Relaxed structures from a DFT study of Ta(CH3O)4(NH2) adsorbed on N-terminated ε-TaN(10-11)

They can include metastable forms and reference structures, such as a clean host or a free molecule. Learned potentials proposed many of the starting structures, and made any amorphous part.

A slab (C4H14N85O4Ta85), relaxed in rev-vdW-DF2 with the first 98 atoms held:
192
Lattice="14.9646 0 0 -5.2147 13.088 0 0 0 27.5" pbc="T T F"
N 11.251 1.442 6
N 1.955 3.312 6
N 7.623 5.182 6
N -1.673 7.051 6
N 3.996 8.921 6
N 9.664 10.791 6
N 0.368 12.661 6
Ta 7.607 0.112 6.553
Ta 13.276 1.981 6.553
Ta 3.98 3.851 6.553
Ta 9.648 5.721 6.553
Ta 0.352 7.59 6.553
Ta 6.02 9.46 6.553
Ta -3.276 11.33 6.553
N 3.023 0.073 6.961
Ta 1.599 1.541 6.961
N 8.692 1.943 6.961
Ta 7.267 3.411 6.961
N -0.604 3.812 6.961
Ta -2.029 5.281 6.961
N 5.064 5.682 6.961
Ta 3.64 7.15 6.961
N 10.732 7.552 6.961
Ta 9.308 9.02 6.961
N 1.436 9.422 6.961
Ta 0.012 10.89 6.961
N 7.105 11.291 6.961
Ta 5.68 12.76 6.961
Ta 4.886 1.101 7.369
Ta 10.555 2.971 7.369
Ta 1.259 4.841 7.369
Ta 6.927 6.711 7.369
Ta -2.369 8.58 7.369
Ta 3.3 10.45 7.369
Ta 8.968 12.32 7.369
N -0.182 1.239 7.922
N 5.487 3.109 7.922
N 11.155 4.979 7.922
N 1.859 6.848 7.922
N 7.527 8.718 7.922
N -1.769 10.588 7.922
N 3.9 12.457 7.922
N 6.716 0.673 8.447
N 12.385 2.542 8.447
N 3.089 4.412 8.447
N 8.757 6.282 8.447
N -0.539 8.151 8.447
N 5.129 10.021 8.447
N -4.167 11.891 8.447
Ta 8.741 1.212 9
Ta -0.555 3.081 9
Ta 5.113 4.951 9
Ta 10.782 6.821 9
Ta 1.486 8.69 9
Ta 7.154 10.56 9
Ta -2.142 12.43 9
Ta 12.029 0.772 9.408
N 4.157 1.173 9.408
Ta 2.733 2.641 9.408
N 9.826 3.043 9.408
Ta 8.401 4.511 9.408
N 0.529 4.912 9.408
Ta -0.895 6.381 9.408
N 6.198 6.782 9.408
Ta 4.773 8.251 9.408
N -3.098 8.652 9.408
Ta 10.442 10.12 9.408
N 2.57 10.521 9.408
Ta 1.146 11.99 9.408
N 8.239 12.391 9.408
Ta 0.352 0.332 9.816
Ta 6.02 2.201 9.816
Ta 11.689 4.071 9.816
Ta 2.393 5.941 9.816
Ta 8.061 7.811 9.816
Ta -1.235 9.68 9.816
Ta 4.433 11.55 9.816
N 10.248 0.469 10.369
N 0.952 2.339 10.369
N 6.62 4.209 10.369
N 12.289 6.078 10.369
N 2.993 7.948 10.369
N 8.661 9.818 10.369
N -0.635 11.688 10.369
N 7.85 1.772 10.894
N -1.446 3.642 10.894
N 4.223 5.512 10.894
N 9.891 7.382 10.894
N 0.595 9.251 10.894
N 6.263 11.121 10.894
N -3.033 12.991 10.894
Ta 4.206 0.442 11.447
Ta 9.875 2.312 11.447
Ta 0.579 4.181 11.447
Ta 6.247 6.051 11.447
Ta -3.049 7.921 11.447
Ta 2.619 9.79 11.447
Ta 8.288 11.66 11.447
Ta 3.887 3.729 11.849
Ta 0.266 7.476 11.849
N -1.958 9.743 11.844
Ta -3.377 11.211 11.846
N 3.707 11.62 11.846
N 14.591 0.392 11.863
Ta 13.179 1.865 11.855
N 5.303 2.257 11.851
N 10.962 4.142 11.866
Ta 9.553 5.617 11.857
N 1.675 6.002 11.859
N 7.325 7.886 11.86
Ta 5.919 9.355 11.86
Ta 2.293 13.086 11.85
Ta 1.483 1.429 12.264
Ta 7.161 3.298 12.263
Ta 12.824 5.175 12.274
Ta 3.522 7.042 12.268
Ta 9.202 8.902 12.287
Ta -0.097 10.778 12.259
Ta 5.568 12.652 12.27
N 11.39 1.578 12.799
N 2.094 3.443 12.794
N 7.758 5.326 12.793
N -1.516 7.182 12.781
N 4.132 9.054 12.796
N 9.802 10.913 12.8
N 0.507 12.791 12.791
N 3.302 0.968 13.331
N 8.981 2.849 13.339
N -0.316 4.697 13.331
N 11.038 8.413 13.328
N 1.713 10.319 13.327
N 7.38 12.158 13.348
N 5.318 6.548 13.387
Ta 5.385 1.6 13.931
Ta 11.058 3.496 13.947
Ta 1.749 5.345 13.927
Ta 7.346 7.157 13.901
Ta -1.851 9.067 13.912
Ta 3.784 10.95 13.916
Ta 9.483 12.802 13.941
Ta 4.921 4.706 14.225
Ta -2.309 12.245 14.246
Ta 8.559 1.047 14.272
N 0.759 1.556 14.319
Ta -0.746 2.905 14.273
N 6.459 3.395 14.327
N 2.794 7.163 14.326
Ta 1.308 8.533 14.275
N 8.46 8.978 14.327
N -0.81 10.892 14.323
N 4.838 12.788 14.32
N 12.171 5.288 14.369
Ta 10.678 6.715 14.429
Ta 7 10.438 14.431
Ta 11.955 0.729 14.599
Ta 2.656 2.605 14.587
Ta 8.325 4.479 14.579
Ta -0.968 6.346 14.589
Ta 4.609 8.237 14.634
Ta 1.063 11.963 14.594
Ta 10.449 10.017 14.662
N 5.163 10.086 15.144
N -4.025 11.934 15.136
N 6.806 0.694 15.163
N 12.471 2.558 15.165
N 3.175 4.434 15.152
N -0.443 8.177 15.168
N 8.73 6.349 15.29
O 6.229 7.482 15.816
Ta 8.865 8.108 16.334
O 7.546 9.794 16.485
N 10.752 6.955 16.623
H 4.854 6.136 16.677
O 10.238 9.641 16.689
C 5.848 6.589 16.878
H 6.588 5.777 16.976
H 11.54 7.489 17.001
H 10.654 6.084 17.158
H 5.765 9.931 17.554
C 6.822 10.232 17.631
H 9.407 11.356 17.551
H 6.858 11.335 17.69
H 5.809 7.149 17.825
C 10.171 10.595 17.765
H -3.813 11.082 17.848
O 8.406 7.651 18.161
H 7.266 9.802 18.54
H 9.927 10.063 18.697
H 8.951 5.961 19.23
C 8.966 7.063 19.312
H 10.012 7.383 19.464
H 8.379 7.349 20.201

A slab (C4H14N85O4Ta85), relaxed in rev-vdW-DF2 with the first 98 atoms held:
192
Lattice="14.9646 0 0 -5.2147 13.088 0 0 0 27.5" pbc="T T F"
N 11.251 1.442 6
N 1.955 3.312 6
N 7.623 5.182 6
N -1.673 7.051 6
N 3.996 8.921 6
N 9.664 10.791 6
N 0.368 12.661 6
Ta 7.607 0.112 6.553
Ta 13.276 1.981 6.553
Ta 3.98 3.851 6.553
Ta 9.648 5.721 6.553
Ta 0.352 7.59 6.553
Ta 6.02 9.46 6.553
Ta -3.276 11.33 6.553
N 3.023 0.073 6.961
Ta 1.599 1.541 6.961
N 8.692 1.943 6.961
Ta 7.267 3.411 6.961
N -0.604 3.812 6.961
Ta -2.029 5.281 6.961
N 5.064 5.682 6.961
Ta 3.64 7.15 6.961
N 10.732 7.552 6.961
Ta 9.308 9.02 6.961
N 1.436 9.422 6.961
Ta 0.012 10.89 6.961
N 7.105 11.291 6.961
Ta 5.68 12.76 6.961
Ta 4.886 1.101 7.369
Ta 10.555 2.971 7.369
Ta 1.259 4.841 7.369
Ta 6.927 6.711 7.369
Ta -2.369 8.58 7.369
Ta 3.3 10.45 7.369
Ta 8.968 12.32 7.369
N -0.182 1.239 7.922
N 5.487 3.109 7.922
N 11.155 4.979 7.922
N 1.859 6.848 7.922
N 7.527 8.718 7.922
N -1.769 10.588 7.922
N 3.9 12.457 7.922
N 6.716 0.673 8.447
N 12.385 2.542 8.447
N 3.089 4.412 8.447
N 8.757 6.282 8.447
N -0.539 8.151 8.447
N 5.129 10.021 8.447
N -4.167 11.891 8.447
Ta 8.741 1.212 9
Ta -0.555 3.081 9
Ta 5.113 4.951 9
Ta 10.782 6.821 9
Ta 1.486 8.69 9
Ta 7.154 10.56 9
Ta -2.142 12.43 9
Ta 12.029 0.772 9.408
N 4.157 1.173 9.408
Ta 2.733 2.641 9.408
N 9.826 3.043 9.408
Ta 8.401 4.511 9.408
N 0.529 4.912 9.408
Ta -0.895 6.381 9.408
N 6.198 6.782 9.408
Ta 4.773 8.251 9.408
N -3.098 8.652 9.408
Ta 10.442 10.12 9.408
N 2.57 10.521 9.408
Ta 1.146 11.99 9.408
N 8.239 12.391 9.408
Ta 0.352 0.332 9.816
Ta 6.02 2.201 9.816
Ta 11.689 4.071 9.816
Ta 2.393 5.941 9.816
Ta 8.061 7.811 9.816
Ta -1.235 9.68 9.816
Ta 4.433 11.55 9.816
N 10.248 0.469 10.369
N 0.952 2.339 10.369
N 6.62 4.209 10.369
N 12.289 6.078 10.369
N 2.993 7.948 10.369
N 8.661 9.818 10.369
N -0.635 11.688 10.369
N 7.85 1.772 10.894
N -1.446 3.642 10.894
N 4.223 5.512 10.894
N 9.891 7.382 10.894
N 0.595 9.251 10.894
N 6.263 11.121 10.894
N -3.033 12.991 10.894
Ta 4.206 0.442 11.447
Ta 9.875 2.312 11.447
Ta 0.579 4.181 11.447
Ta 6.247 6.051 11.447
Ta -3.049 7.921 11.447
Ta 2.619 9.79 11.447
Ta 8.288 11.66 11.447
N 14.579 0.41 11.822
Ta 13.161 1.869 11.85
Ta 5.919 9.348 11.837
Ta 2.295 13.085 11.85
N 5.292 2.264 11.86
Ta 3.881 3.735 11.853
N 10.967 4.134 11.86
Ta 9.552 5.606 11.855
N 1.667 6.002 11.859
Ta 0.257 7.476 11.853
N 7.333 7.88 11.857
N -1.964 9.749 11.857
Ta -3.378 11.222 11.861
N 3.715 11.622 11.857
Ta 1.492 1.429 12.251
Ta 7.155 3.296 12.27
Ta 12.824 5.176 12.262
Ta 3.526 7.035 12.265
Ta 9.203 8.916 12.268
Ta -0.1 10.78 12.265
Ta 5.577 12.667 12.29
N 11.382 1.572 12.819
N 2.098 3.447 12.796
N 7.763 5.309 12.795
N -1.531 7.193 12.794
N 4.14 9.05 12.785
N 9.803 10.92 12.801
N 0.508 12.792 12.789
N 3.303 0.946 13.346
N 8.978 2.821 13.347
N -0.323 4.716 13.323
N 5.343 6.562 13.332
N 1.722 10.313 13.339
N 11.021 8.454 13.369
N 7.377 12.146 13.361
Ta 5.366 1.597 13.934
Ta 11.074 3.46 13.924
Ta 1.751 5.34 13.938
Ta 7.413 7.211 13.924
Ta -1.868 9.096 13.935
Ta 3.813 10.957 13.938
Ta 9.438 12.808 13.864
N 0.759 1.548 14.247
Ta -0.708 2.916 14.233
Ta 8.55 1.018 14.27
N 6.426 3.42 14.323
Ta 4.925 4.766 14.273
N 12.106 5.293 14.316
Ta 10.598 6.636 14.264
N 2.801 7.158 14.325
Ta 1.31 8.516 14.269
N 8.485 9 14.299
N -0.842 10.924 14.321
Ta -2.367 12.253 14.287
N 4.855 12.789 14.337
Ta 7.047 10.396 14.442
Ta 2.629 2.589 14.617
Ta 8.328 4.474 14.594
Ta -0.969 6.357 14.592
Ta 4.685 8.215 14.59
Ta 1.057 11.96 14.592
Ta 12.06 0.679 14.725
Ta 10.337 10.056 14.676
N 12.528 2.581 15.125
N 6.798 0.694 15.162
N 3.172 4.419 15.158
N 8.845 6.299 15.154
N -0.447 8.185 15.153
N 5.146 10.018 15.153
N -4.164 12.012 15.239
O 7.345 10.721 16.474
H 2.111 1.164 16.56
O 9.957 10.123 16.714
Ta 9.082 12.074 16.689
N 12.413 0.216 16.817
H 0.964 2.471 17.134
H 8.687 8.506 17.112
H 12.597 1.104 17.297
C 1.331 1.446 17.335
O 0.293 0.535 17.352
H 6.484 12.812 17.362
C 9.561 9.017 17.542
H 6.275 9.251 17.483
H 5.517 10.858 17.487
H 10.404 8.31 17.586
C 6.481 10.329 17.556
H 1.866 1.45 18.302
H 9.329 9.404 18.543
H 6.992 10.551 18.5
O 8.802 11.707 18.608
H 14.443 0.375 19.63
C 8.612 12.55 19.715
H 7.552 12.858 19.808
H 8.892 12.017 20.639

A slab (C4H14N85O4Ta85), relaxed in rev-vdW-DF2 with the first 98 atoms held:
192
Lattice="14.9646 0 0 -5.2147 13.088 0 0 0 27.5" pbc="T T F"
N 11.251 1.442 6
N 1.955 3.312 6
N 7.623 5.182 6
N -1.673 7.051 6
N 3.996 8.921 6
N 9.664 10.791 6
N 0.368 12.661 6
Ta 7.607 0.112 6.553
Ta 13.276 1.981 6.553
Ta 3.98 3.851 6.553
Ta 9.648 5.721 6.553
Ta 0.352 7.59 6.553
Ta 6.02 9.46 6.553
Ta -3.276 11.33 6.553
N 3.023 0.073 6.961
Ta 1.599 1.541 6.961
N 8.692 1.943 6.961
Ta 7.267 3.411 6.961
N -0.604 3.812 6.961
Ta -2.029 5.281 6.961
N 5.064 5.682 6.961
Ta 3.64 7.15 6.961
N 10.732 7.552 6.961
Ta 9.308 9.02 6.961
N 1.436 9.422 6.961
Ta 0.012 10.89 6.961
N 7.105 11.291 6.961
Ta 5.68 12.76 6.961
Ta 4.886 1.101 7.369
Ta 10.555 2.971 7.369
Ta 1.259 4.841 7.369
Ta 6.927 6.711 7.369
Ta -2.369 8.58 7.369
Ta 3.3 10.45 7.369
Ta 8.968 12.32 7.369
N -0.182 1.239 7.922
N 5.487 3.109 7.922
N 11.155 4.979 7.922
N 1.859 6.848 7.922
N 7.527 8.718 7.922
N -1.769 10.588 7.922
N 3.9 12.457 7.922
N 6.716 0.673 8.447
N 12.385 2.542 8.447
N 3.089 4.412 8.447
N 8.757 6.282 8.447
N -0.539 8.151 8.447
N 5.129 10.021 8.447
N -4.167 11.891 8.447
Ta 8.741 1.212 9
Ta -0.555 3.081 9
Ta 5.113 4.951 9
Ta 10.782 6.821 9
Ta 1.486 8.69 9
Ta 7.154 10.56 9
Ta -2.142 12.43 9
Ta 12.029 0.772 9.408
N 4.157 1.173 9.408
Ta 2.733 2.641 9.408
N 9.826 3.043 9.408
Ta 8.401 4.511 9.408
N 0.529 4.912 9.408
Ta -0.895 6.381 9.408
N 6.198 6.782 9.408
Ta 4.773 8.251 9.408
N -3.098 8.652 9.408
Ta 10.442 10.12 9.408
N 2.57 10.521 9.408
Ta 1.146 11.99 9.408
N 8.239 12.391 9.408
Ta 0.352 0.332 9.816
Ta 6.02 2.201 9.816
Ta 11.689 4.071 9.816
Ta 2.393 5.941 9.816
Ta 8.061 7.811 9.816
Ta -1.235 9.68 9.816
Ta 4.433 11.55 9.816
N 10.248 0.469 10.369
N 0.952 2.339 10.369
N 6.62 4.209 10.369
N 12.289 6.078 10.369
N 2.993 7.948 10.369
N 8.661 9.818 10.369
N -0.635 11.688 10.369
N 7.85 1.772 10.894
N -1.446 3.642 10.894
N 4.223 5.512 10.894
N 9.891 7.382 10.894
N 0.595 9.251 10.894
N 6.263 11.121 10.894
N -3.033 12.991 10.894
Ta 4.206 0.442 11.447
Ta 9.875 2.312 11.447
Ta 0.579 4.181 11.447
Ta 6.247 6.051 11.447
Ta -3.049 7.921 11.447
Ta 2.619 9.79 11.447
Ta 8.288 11.66 11.447
N 14.591 0.397 11.844
Ta 13.171 1.863 11.847
N 5.294 2.271 11.847
Ta 0.259 7.469 11.848
Ta -3.361 11.216 11.85
Ta 7.51 0.006 11.862
Ta 3.881 3.736 11.851
N 10.964 4.132 11.862
Ta 9.551 5.605 11.854
N 1.675 5.996 11.85
N 7.334 7.882 11.866
Ta 5.925 9.357 11.86
N -1.953 9.742 11.86
N 3.699 11.622 11.861
Ta 1.49 1.431 12.259
Ta 7.155 3.304 12.269
Ta 12.82 5.169 12.263
Ta 3.531 7.035 12.262
Ta 9.196 8.915 12.278
Ta -0.105 10.782 12.269
Ta 5.576 12.639 12.29
N 11.384 1.567 12.793
N 2.095 3.443 12.79
N 7.763 5.317 12.799
N -1.534 7.183 12.794
N 4.127 9.061 12.792
N 9.822 10.923 12.782
N 0.507 12.796 12.797
N 3.302 0.971 13.328
N 8.966 2.81 13.346
N -0.326 4.709 13.33
N 5.354 6.587 13.336
N 11.02 8.436 13.332
N 7.416 12.15 13.336
N 1.689 10.287 13.386
Ta 5.378 1.601 13.918
Ta 11.071 3.453 13.94
Ta 1.757 5.339 13.931
Ta 7.431 7.235 13.946
Ta -1.883 9.087 13.928
Ta 3.716 10.892 13.901
Ta 9.489 12.815 13.909
Ta -0.725 2.901 14.248
Ta 1.291 8.444 14.224
N 0.776 1.549 14.321
N 6.426 3.439 14.321
Ta 4.933 4.786 14.273
N 12.096 5.294 14.316
Ta 10.593 6.644 14.272
N 2.828 7.132 14.326
N -0.832 10.906 14.327
Ta -2.32 12.273 14.274
N 4.851 12.702 14.339
Ta 8.602 1.085 14.419
N 8.539 9.039 14.378
Ta 7.024 10.443 14.412
Ta 2.652 2.614 14.594
Ta 8.327 4.469 14.597
Ta -0.973 6.345 14.587
Ta 4.693 8.21 14.577
Ta 10.377 10.088 14.59
Ta 0.986 11.981 14.635
Ta 12.04 0.667 14.663
N 6.77 0.741 15.149
N 12.523 2.588 15.135
N 3.179 4.433 15.162
N 8.843 6.301 15.165
N -0.455 8.174 15.151
N -4.074 11.92 15.167
N 5.097 10.075 15.268
O 2.593 11.212 15.814
Ta 5.247 11.822 16.353
O 9.204 0.417 16.483
H 1.213 9.854 16.649
O 7.163 10.692 16.554
N 11.911 0.234 16.791
C 2.197 10.319 16.869
H 2.944 9.517 16.99
H 7.585 12.936 17.123
H 8.24 9.027 17.155
H 11.636 1.035 17.367
H 6.479 8.902 17.411
C 7.341 9.595 17.448
H 7.559 1.061 17.562
C 8.655 1.009 17.656
H 9.047 2.037 17.768
H 2.123 10.884 17.811
O 4.749 11.276 18.123
H 8.926 0.415 18.542
H 7.467 9.968 18.477
H 4.939 9.695 19.443
C 4.929 10.798 19.431
H 5.879 11.16 19.86
H 4.101 11.144 20.074

A slab (C4H14N85O4Ta85), relaxed in rev-vdW-DF2 with the first 98 atoms held:
192
Lattice="14.9646 0 0 -5.2147 13.088 0 0 0 27.5" pbc="T T F"
N 11.251 1.442 6
N 1.955 3.312 6
N 7.623 5.182 6
N -1.673 7.051 6
N 3.996 8.921 6
N 9.664 10.791 6
N 0.368 12.661 6
Ta 7.607 0.112 6.553
Ta 13.276 1.981 6.553
Ta 3.98 3.851 6.553
Ta 9.648 5.721 6.553
Ta 0.352 7.59 6.553
Ta 6.02 9.46 6.553
Ta -3.276 11.33 6.553
N 3.023 0.073 6.961
Ta 1.599 1.541 6.961
N 8.692 1.943 6.961
Ta 7.267 3.411 6.961
N -0.604 3.812 6.961
Ta -2.029 5.281 6.961
N 5.064 5.682 6.961
Ta 3.64 7.15 6.961
N 10.732 7.552 6.961
Ta 9.308 9.02 6.961
N 1.436 9.422 6.961
Ta 0.012 10.89 6.961
N 7.105 11.291 6.961
Ta 5.68 12.76 6.961
Ta 4.886 1.101 7.369
Ta 10.555 2.971 7.369
Ta 1.259 4.841 7.369
Ta 6.927 6.711 7.369
Ta -2.369 8.58 7.369
Ta 3.3 10.45 7.369
Ta 8.968 12.32 7.369
N -0.182 1.239 7.922
N 5.487 3.109 7.922
N 11.155 4.979 7.922
N 1.859 6.848 7.922
N 7.527 8.718 7.922
N -1.769 10.588 7.922
N 3.9 12.457 7.922
N 6.716 0.673 8.447
N 12.385 2.542 8.447
N 3.089 4.412 8.447
N 8.757 6.282 8.447
N -0.539 8.151 8.447
N 5.129 10.021 8.447
N -4.167 11.891 8.447
Ta 8.741 1.212 9
Ta -0.555 3.081 9
Ta 5.113 4.951 9
Ta 10.782 6.821 9
Ta 1.486 8.69 9
Ta 7.154 10.56 9
Ta -2.142 12.43 9
Ta 12.029 0.772 9.408
N 4.157 1.173 9.408
Ta 2.733 2.641 9.408
N 9.826 3.043 9.408
Ta 8.401 4.511 9.408
N 0.529 4.912 9.408
Ta -0.895 6.381 9.408
N 6.198 6.782 9.408
Ta 4.773 8.251 9.408
N -3.098 8.652 9.408
Ta 10.442 10.12 9.408
N 2.57 10.521 9.408
Ta 1.146 11.99 9.408
N 8.239 12.391 9.408
Ta 0.352 0.332 9.816
Ta 6.02 2.201 9.816
Ta 11.689 4.071 9.816
Ta 2.393 5.941 9.816
Ta 8.061 7.811 9.816
Ta -1.235 9.68 9.816
Ta 4.433 11.55 9.816
N 10.248 0.469 10.369
N 0.952 2.339 10.369
N 6.62 4.209 10.369
N 12.289 6.078 10.369
N 2.993 7.948 10.369
N 8.661 9.818 10.369
N -0.635 11.688 10.369
N 7.85 1.772 10.894
N -1.446 3.642 10.894
N 4.223 5.512 10.894
N 9.891 7.382 10.894
N 0.595 9.251 10.894
N 6.263 11.121 10.894
N -3.033 12.991 10.894
Ta 4.206 0.442 11.447
Ta 9.875 2.312 11.447
Ta 0.579 4.181 11.447
Ta 6.247 6.051 11.447
Ta -3.049 7.921 11.447
Ta 2.619 9.79 11.447
Ta 8.288 11.66 11.447
N 14.592 0.395 11.847
Ta 13.173 1.862 11.845
N 5.294 2.271 11.847
Ta 0.259 7.468 11.848
Ta -3.362 11.216 11.848
Ta 7.509 0.007 11.863
Ta 3.88 3.737 11.85
N 10.963 4.133 11.862
Ta 9.55 5.604 11.854
N 1.675 5.996 11.851
N 7.335 7.88 11.866
Ta 5.928 9.356 11.861
N -1.953 9.742 11.86
N 3.699 11.624 11.861
Ta 1.49 1.429 12.26
Ta 7.155 3.303 12.27
Ta 12.82 5.17 12.264
Ta 3.532 7.036 12.263
Ta 9.196 8.914 12.276
Ta -0.105 10.782 12.268
Ta 5.577 12.64 12.288
N 11.385 1.569 12.793
N 2.094 3.443 12.79
N 7.762 5.316 12.8
N -1.534 7.184 12.794
N 4.131 9.065 12.793
N 9.821 10.921 12.782
N 0.506 12.796 12.797
N 3.301 0.972 13.326
N 8.966 2.807 13.347
N -0.326 4.709 13.33
N 5.352 6.587 13.336
N 11.02 8.438 13.331
N 7.41 12.149 13.329
N 1.69 10.287 13.384
Ta 5.377 1.6 13.919
Ta 11.068 3.456 13.939
Ta 1.757 5.339 13.931
Ta 7.429 7.233 13.947
Ta -1.88 9.086 13.928
Ta 3.718 10.897 13.902
Ta 9.479 12.808 13.918
Ta -0.72 2.9 14.247
Ta 1.291 8.444 14.223
N 0.778 1.544 14.322
N 6.424 3.439 14.32
Ta 4.931 4.785 14.272
N 12.094 5.299 14.316
Ta 10.591 6.646 14.272
N 2.83 7.135 14.325
N -0.833 10.904 14.325
Ta -2.32 12.273 14.273
N 4.854 12.703 14.336
Ta 8.602 1.08 14.422
N 8.538 9.028 14.376
Ta 7.042 10.445 14.414
Ta 2.651 2.613 14.593
Ta 8.328 4.467 14.598
Ta -0.972 6.344 14.586
Ta 4.698 8.214 14.578
Ta 10.371 10.087 14.59
Ta 0.984 11.978 14.636
Ta 12.037 0.677 14.654
N 6.767 0.739 15.15
N 12.526 2.594 15.128
N 3.178 4.432 15.162
N 8.843 6.297 15.165
N -0.454 8.174 15.151
N -4.068 11.919 15.167
N 5.105 10.086 15.251
O 2.571 11.193 15.811
Ta 5.245 11.818 16.373
O 9.171 0.368 16.503
O 7.042 10.618 16.61
H 1.163 9.877 16.666
N 11.844 0.288 16.795
H 2.888 9.464 16.946
C 2.171 10.299 16.863
H 8.828 11.614 17.091
H 12.769 0.061 17.166
H 11.476 1.098 17.304
H 8.783 9.851 17.393
C 8.181 10.779 17.429
H 7.537 1.079 17.551
C 8.622 0.943 17.687
H 2.153 10.848 17.818
H 9.079 1.933 17.867
O 4.725 11.168 18.108
H 8.812 0.286 18.549
H 7.88 10.95 18.477
H 5.753 9.428 18.585
C 5.1 10.186 19.05
H 4.198 9.69 19.447
H 5.636 10.65 19.895

A slab (C4H14N85O4Ta85), relaxed in rev-vdW-DF2 with the first 98 atoms held:
192
Lattice="14.9646 0 0 -5.2147 13.088 0 0 0 27.5" pbc="T T F"
N 11.251 1.442 6
N 1.955 3.312 6
N 7.623 5.182 6
N -1.673 7.051 6
N 3.996 8.921 6
N 9.664 10.791 6
N 0.368 12.661 6
Ta 7.607 0.112 6.553
Ta 13.276 1.981 6.553
Ta 3.98 3.851 6.553
Ta 9.648 5.721 6.553
Ta 0.352 7.59 6.553
Ta 6.02 9.46 6.553
Ta -3.276 11.33 6.553
N 3.023 0.073 6.961
Ta 1.599 1.541 6.961
N 8.692 1.943 6.961
Ta 7.267 3.411 6.961
N -0.604 3.812 6.961
Ta -2.029 5.281 6.961
N 5.064 5.682 6.961
Ta 3.64 7.15 6.961
N 10.732 7.552 6.961
Ta 9.308 9.02 6.961
N 1.436 9.422 6.961
Ta 0.012 10.89 6.961
N 7.105 11.291 6.961
Ta 5.68 12.76 6.961
Ta 4.886 1.101 7.369
Ta 10.555 2.971 7.369
Ta 1.259 4.841 7.369
Ta 6.927 6.711 7.369
Ta -2.369 8.58 7.369
Ta 3.3 10.45 7.369
Ta 8.968 12.32 7.369
N -0.182 1.239 7.922
N 5.487 3.109 7.922
N 11.155 4.979 7.922
N 1.859 6.848 7.922
N 7.527 8.718 7.922
N -1.769 10.588 7.922
N 3.9 12.457 7.922
N 6.716 0.673 8.447
N 12.385 2.542 8.447
N 3.089 4.412 8.447
N 8.757 6.282 8.447
N -0.539 8.151 8.447
N 5.129 10.021 8.447
N -4.167 11.891 8.447
Ta 8.741 1.212 9
Ta -0.555 3.081 9
Ta 5.113 4.951 9
Ta 10.782 6.821 9
Ta 1.486 8.69 9
Ta 7.154 10.56 9
Ta -2.142 12.43 9
Ta 12.029 0.772 9.408
N 4.157 1.173 9.408
Ta 2.733 2.641 9.408
N 9.826 3.043 9.408
Ta 8.401 4.511 9.408
N 0.529 4.912 9.408
Ta -0.895 6.381 9.408
N 6.198 6.782 9.408
Ta 4.773 8.251 9.408
N -3.098 8.652 9.408
Ta 10.442 10.12 9.408
N 2.57 10.521 9.408
Ta 1.146 11.99 9.408
N 8.239 12.391 9.408
Ta 0.352 0.332 9.816
Ta 6.02 2.201 9.816
Ta 11.689 4.071 9.816
Ta 2.393 5.941 9.816
Ta 8.061 7.811 9.816
Ta -1.235 9.68 9.816
Ta 4.433 11.55 9.816
N 10.248 0.469 10.369
N 0.952 2.339 10.369
N 6.62 4.209 10.369
N 12.289 6.078 10.369
N 2.993 7.948 10.369
N 8.661 9.818 10.369
N -0.635 11.688 10.369
N 7.85 1.772 10.894
N -1.446 3.642 10.894
N 4.223 5.512 10.894
N 9.891 7.382 10.894
N 0.595 9.251 10.894
N 6.263 11.121 10.894
N -3.033 12.991 10.894
Ta 4.206 0.442 11.447
Ta 9.875 2.312 11.447
Ta 0.579 4.181 11.447
Ta 6.247 6.051 11.447
Ta -3.049 7.921 11.447
Ta 2.619 9.79 11.447
Ta 8.288 11.66 11.447
N 5.297 2.264 11.844
Ta 3.878 3.732 11.846
N 10.962 4.141 11.846
Ta 5.928 9.338 11.849
Ta 2.307 13.085 11.85
N 14.58 0.407 11.86
Ta 13.175 1.876 11.86
Ta 9.548 5.607 11.85
N 1.667 6.001 11.863
Ta 0.255 7.474 11.855
N 7.344 7.866 11.851
N -1.962 9.751 11.866
Ta -3.371 11.226 11.857
N 3.716 11.612 11.859
Ta 1.493 1.424 12.287
Ta 7.158 3.299 12.259
Ta 12.823 5.174 12.27
Ta 3.524 7.039 12.264
Ta 9.201 8.907 12.264
Ta -0.099 10.784 12.274
Ta 5.563 12.651 12.268
N 11.388 1.575 12.796
N 2.092 3.435 12.8
N 7.762 5.313 12.791
N -1.533 7.188 12.799
N 4.135 9.053 12.794
N 9.799 10.936 12.793
N 0.525 12.791 12.781
N 3.329 0.934 13.328
N 8.969 2.84 13.327
N -0.33 4.679 13.348
N 5.343 6.577 13.331
N 11.022 8.458 13.339
N 1.724 10.306 13.331
N 7.359 12.158 13.387
Ta 5.404 1.589 13.912
Ta 11.039 3.471 13.916
Ta 1.774 5.324 13.941
Ta 7.426 7.21 13.931
Ta -1.866 9.105 13.947
Ta 3.789 10.954 13.927
Ta 9.387 12.766 13.901
Ta 4.946 4.766 14.246
Ta 6.962 10.315 14.226
Ta 8.563 1.054 14.275
N 0.751 1.5 14.327
N 6.445 3.413 14.323
N 12.093 5.309 14.32
Ta 10.6 6.656 14.273
N 2.8 7.166 14.319
Ta 1.295 8.515 14.273
N 8.5 9.004 14.327
N 4.835 12.772 14.326
Ta -0.71 2.959 14.43
N -0.753 10.897 14.369
Ta -2.246 12.324 14.429
Ta 11.865 0.758 14.634
Ta 8.318 4.484 14.594
Ta -0.969 6.339 14.598
Ta 4.696 8.214 14.587
Ta 10.365 10.088 14.579
Ta 1.073 11.955 14.589
Ta 2.739 2.538 14.662
N 12.418 2.607 15.144
N 3.23 4.455 15.136
N 6.812 0.698 15.168
N 8.847 6.303 15.163
N -0.453 8.168 15.165
N 5.216 10.043 15.152
N -4.193 11.958 15.29
O 13.487 0.004 15.817
Ta 1.155 0.63 16.334
O -0.163 2.319 16.482
N -2.173 12.565 16.623
O 2.527 2.164 16.689
H 6.899 11.743 16.676
C 7.892 12.197 16.878
H 3.829 0.011 17.002
H 8.634 11.387 16.976
H -2.273 11.695 17.159
H 13.022 2.446 17.556
C -0.889 2.758 17.628
H 1.692 3.877 17.551
H -0.863 3.862 17.679
C 2.461 3.12 17.763
H 3.439 3.612 17.84
H 7.852 12.756 17.826
O 0.699 0.187 18.164
H -0.438 2.338 18.538
H 2.224 2.589 18.698
H -4.043 11.633 19.335
C -3.95 12.734 19.335
H -2.879 12.99 19.425
H 0.736 0.035 20.221
